First-principles data

Q: What does r2SCAN with HSE06 band edges give for B-site Si in Ba2MgB2O6 [R-3m, No. 166]?
A: The (+/0) thermodynamic transition level above the valence band edge is 3.33 eV, the donor ionization energy (+/0) is 3.28 eV, the acceptor ionization energy (0/-) is 3.48 eV and the (0/-) thermodynamic transition level below the conduction band edge is 3.12 eV.

Q: What does r2SCAN+rVV10 give for a (011) slab of Mn3Cs2Te4 [Ibam, No. 72] (Mn termination above Te)?
A: The atom-projected moment m of the Mn atoms closest to the surface is 4.32 Bohr magnetons.

Task: estimate the DFT-r2SCAN result for a self-trapped hole polaron in SnCdCu2S4 [Pmn2_1, No. 31] (remark: no self-trapped carrier was found).
Answer: stabilisation energy of the self-trapped state 0.00 eV

Q: What does DFT-r2SCAN give for a (100) slab of AlGd [Pbcm, No. 57] (Al termination above Gd)?
A: The work function φ is 3.18 eV.